Simulation summary

Compound; Space group; Case; Functional; Remark; Result
orthorhombic BiSeI; Pnma; hole transport; r²SCAN+SOC; The undoped crystal's own electrons and holes change the coefficient by 10 μV/K or more up to 10¹⁸ per cm³ at 900 K, and the second set's often at heavier doping and lower temperature too. Those values hang on the gap, and on giving electrons and holes the same relaxation time. r2SCAN usually makes a gap too narrow. HSE06 gives these bands a gap of 1.39 eV; "thermopower S with 1e+18 carriers/cm³ at 600 K 701 uV/K; thermopower S with 1e+19 carriers/cm³ at 600 K 503 uV/K; thermopower S with 1e+20 carriers/cm³ at 600 K 307 uV/K; thermopower S with 1e+21 carriers/cm³ at 600 K 131 uV/K"
RuSi2; Cmce; electrons; r²SCAN+SOC; The undoped crystal's own electrons and holes change the coefficient by 10 μV/K or more up to 10¹⁸ per cm³ at 600 K and up to 10¹⁹ at 900 K, and the second set's often at heavier doping and lower temperature too. Those values, of which some even have their sign reversed, hang on the gap, and on giving electrons and holes the same relaxation time. HSE06 gives these bands a gap of 1.13 eV; "thermopower S with 1e+18 carriers/cm³ at 600 K -756 uV/K; thermopower S with 1e+19 carriers/cm³ at 600 K -569 uV/K; thermopower S with 1e+20 carriers/cm³ at 600 K -373 uV/K; thermopower S with 1e+21 carriers/cm³ at 600 K -189 uV/K"
In5S5Br; Pmn21; holes; r²SCAN+SOC; -; "thermopower S with 1e+18 carriers/cm³ at 600 K 589 uV/K; thermopower S with 1e+19 carriers/cm³ at 600 K 391 uV/K; thermopower S with 1e+20 carriers/cm³ at 600 K 198 uV/K; thermopower S with 1e+21 carriers/cm³ at 600 K 39 uV/K"
LuAl3C3; P63/mmc; electrons; HSE06+SOC; -; "thermopower S with 1e+18 carriers/cm³ at 600 K -558 uV/K; thermopower S with 1e+19 carriers/cm³ at 600 K -365 uV/K; thermopower S with 1e+20 carriers/cm³ at 600 K -179 uV/K; thermopower S with 1e+21 carriers/cm³ at 600 K -58 uV/K"
monoclinic Si(PO4)(OH); C2/c; electrons as charge carriers; r²SCAN+SOC; -; "thermopower S with 1e+18 carriers/cm³ at 600 K -489 uV/K; thermopower S with 1e+19 carriers/cm³ at 600 K -294 uV/K; thermopower S with 1e+20 carriers/cm³ at 600 K -121 uV/K"
triclinic Ba2Se3S; P1; hole transport; r²SCAN+SOC; The undoped crystal's own electrons and holes change the coefficient by 10 μV/K or more up to 10¹⁹ per cm³ at 900 K, and the second set's often at heavier doping and lower temperature too. Those values, of which some even have their sign reversed, hang on the gap, and on giving electrons and holes the same relaxation time. r2SCAN usually makes a gap too narrow. HSE06 gives these bands a gap of 1.67 eV; "thermopower S with 1e+18 carriers/cm³ at 600 K 666 uV/K; thermopower S with 1e+19 carriers/cm³ at 600 K 468 uV/K; thermopower S with 1e+20 carriers/cm³ at 600 K 272 uV/K; thermopower S with 1e+21 carriers/cm³ at 600 K 102 uV/K"
ErAgSn; P63mc; electrons; hybrid DFT (HSE06); -; "thermopower S with 1e+18 carriers/cm³ at 600 K -20 uV/K; thermopower S with 1e+19 carriers/cm³ at 600 K -20 uV/K; thermopower S with 1e+20 carriers/cm³ at 600 K -21 uV/K; thermopower S with 1e+21 carriers/cm³ at 600 K -22 uV/K"
Ba5B4O10F2; C2/c; holes; HSE06+SOC; The holes are so heavy that they may hop rather than move in bands, which the calculation assumes; "thermopower S with 1e+18 carriers/cm³ at 600 K 736 uV/K; thermopower S with 1e+19 carriers/cm³ at 600 K 538 uV/K; thermopower S with 1e+20 carriers/cm³ at 600 K 339 uV/K; thermopower S with 1e+21 carriers/cm³ at 600 K 142 uV/K"
Ba2P7Cl; P21/m; holes; HSE06+SOC; -; "thermopower S with 1e+18 carriers/cm³ at 600 K 633 uV/K; thermopower S with 1e+19 carriers/cm³ at 600 K 435 uV/K; thermopower S with 1e+20 carriers/cm³ at 600 K 243 uV/K; thermopower S with 1e+21 carriers/cm³ at 600 K 72 uV/K"
cubic Sc3TlC; Pm-3m; hole transport; r²SCAN+SOC; The undoped crystal's own electrons and holes change the coefficient by 10 μV/K or more up to 10²⁰ per cm³ at 300 K, up to 10²⁰ at 600 K and up to 10²¹ at 900 K, and the second set's often at heavier doping and lower temperature too. Those values, of which some even have their sign reversed, hang on the overlap, and on giving electrons and holes the same relaxation time. r2SCAN can close a real gap. HSE06 gives these bands no gap; "thermopower S with 1e+18 carriers/cm³ at 600 K -1 uV/K; thermopower S with 1e+19 carriers/cm³ at 600 K 4 uV/K; thermopower S with 1e+20 carriers/cm³ at 600 K 47 uV/K; thermopower S with 1e+21 carriers/cm³ at 600 K 103 uV/K"
InSiS3; P-31m; holes; r²SCAN+SOC; -; "thermopower S with 1e+18 carriers/cm³ at 600 K 703 uV/K; thermopower S with 1e+19 carriers/cm³ at 600 K 505 uV/K; thermopower S with 1e+20 carriers/cm³ at 600 K 307 uV/K; thermopower S with 1e+21 carriers/cm³ at 600 K 119 uV/K"
trigonal Ge2As2Te5; P-3m1; hole transport; HSE06+SOC; -; "thermopower S with 1e+18 carriers/cm³ at 600 K 126 uV/K; thermopower S with 1e+19 carriers/cm³ at 600 K 394 uV/K; thermopower S with 1e+20 carriers/cm³ at 600 K 241 uV/K; thermopower S with 1e+21 carriers/cm³ at 600 K 73 uV/K"
InAlSb2; P-4m2; electrons; HSE06+SOC; -; "thermopower S with 1e+18 carriers/cm³ at 600 K -457 uV/K; thermopower S with 1e+19 carriers/cm³ at 600 K -274 uV/K; thermopower S with 1e+20 carriers/cm³ at 600 K -143 uV/K; thermopower S with 1e+21 carriers/cm³ at 600 K -71 uV/K"
BaAg2GeSe3S; P1; electrons; r²SCAN+SOC; The undoped crystal's own electrons and holes change the coefficient by 10 μV/K or more up to 10¹⁹ per cm³ at 900 K, and the second set's often at heavier doping and lower temperature too. Those values hang on the gap, and on giving electrons and holes the same relaxation time. r2SCAN usually makes a gap too narrow. HSE06 gives these bands a gap of 1.13 eV; "thermopower S with 1e+18 carriers/cm³ at 600 K -510 uV/K; thermopower S with 1e+19 carriers/cm³ at 600 K -322 uV/K; thermopower S with 1e+20 carriers/cm³ at 600 K -146 uV/K; thermopower S with 1e+21 carriers/cm³ at 600 K -61 uV/K"
tetragonal Li2PdF6; P42/mnm; hole transport; HSE06+SOC; The holes are so heavy that they may hop rather than move in bands, which the calculation assumes; "thermopower S with 1e+18 carriers/cm³ at 600 K 829 uV/K; thermopower S with 1e+19 carriers/cm³ at 600 K 630 uV/K; thermopower S with 1e+20 carriers/cm³ at 600 K 432 uV/K; thermopower S with 1e+21 carriers/cm³ at 600 K 233 uV/K"
Ag3VSe2S2; Cmm2; holes; HSE06+SOC; -; "thermopower S with 1e+18 carriers/cm³ at 600 K 635 uV/K; thermopower S with 1e+19 carriers/cm³ at 600 K 439 uV/K; thermopower S with 1e+20 carriers/cm³ at 600 K 259 uV/K; thermopower S with 1e+21 carriers/cm³ at 600 K 111 uV/K"
YInS2; R3m; holes; HSE06+SOC; -; "thermopower S with 1e+18 carriers/cm³ at 600 K 457 uV/K; thermopower S with 1e+19 carriers/cm³ at 600 K 263 uV/K; thermopower S with 1e+20 carriers/cm³ at 600 K 101 uV/K"
orthorhombic TeO2; Ima2; electrons as charge carriers; r²SCAN+SOC; -; "thermopower S with 1e+18 carriers/cm³ at 600 K -662 uV/K; thermopower S with 1e+19 carriers/cm³ at 600 K -464 uV/K; thermopower S with 1e+20 carriers/cm³ at 600 K -268 uV/K; thermopower S with 1e+21 carriers/cm³ at 600 K -107 uV/K"
rhombohedral NaSr3Be3(BO3)3F4; R3m; hole transport; r²SCAN+SOC; -; "thermopower S with 1e+18 carriers/cm³ at 600 K 695 uV/K; thermopower S with 1e+19 carriers/cm³ at 600 K 497 uV/K; thermopower S with 1e+20 carriers/cm³ at 600 K 302 uV/K; thermopower S with 1e+21 carriers/cm³ at 600 K 119 uV/K"
hexagonal K3Ta3O6(BO3)2; P-62m; electrons as charge carriers; r²SCAN+SOC; -; "thermopower S with 1e+18 carriers/cm³ at 600 K -551 uV/K; thermopower S with 1e+19 carriers/cm³ at 600 K -356 uV/K; thermopower S with 1e+20 carriers/cm³ at 600 K -182 uV/K; thermopower S with 1e+21 carriers/cm³ at 600 K -74 uV/K"
orthorhombic ZrSnTe4; Cmc21; electrons as charge carriers; r²SCAN+SOC; The undoped crystal's own electrons and holes change the coefficient by 10 μV/K or more up to 10¹⁹ per cm³ at 600 K and up to 10²⁰ at 900 K, and the second set's often at heavier doping and lower temperature too. Those values, of which some even have their sign reversed, hang on the gap, and on giving electrons and holes the same relaxation time. r2SCAN usually makes a gap too narrow. HSE06 gives these bands a gap of 0.50 eV; "thermopower S with 1e+18 carriers/cm³ at 600 K -45 uV/K; thermopower S with 1e+19 carriers/cm³ at 600 K -303 uV/K; thermopower S with 1e+20 carriers/cm³ at 600 K -203 uV/K; thermopower S with 1e+21 carriers/cm³ at 600 K -63 uV/K"
monoclinic CaBeB2O5; P21/c; electrons as charge carriers; r²SCAN+SOC; -; "thermopower S with 1e+18 carriers/cm³ at 600 K -585 uV/K; thermopower S with 1e+19 carriers/cm³ at 600 K -388 uV/K; thermopower S with 1e+20 carriers/cm³ at 600 K -205 uV/K; thermopower S with 1e+21 carriers/cm³ at 600 K -87 uV/K"
2H-CuScO2; P63/mmc; holes; r²SCAN+SOC; -; "thermopower S with 1e+18 carriers/cm³ at 600 K 872 uV/K; thermopower S with 1e+19 carriers/cm³ at 600 K 674 uV/K; thermopower S with 1e+20 carriers/cm³ at 600 K 475 uV/K; thermopower S with 1e+21 carriers/cm³ at 600 K 275 uV/K"
tetragonal Zn2GaPN4; I-4; hole transport; r²SCAN+SOC; -; "thermopower S with 1e+18 carriers/cm³ at 600 K 737 uV/K; thermopower S with 1e+19 carriers/cm³ at 600 K 539 uV/K; thermopower S with 1e+20 carriers/cm³ at 600 K 344 uV/K; thermopower S with 1e+21 carriers/cm³ at 600 K 171 uV/K"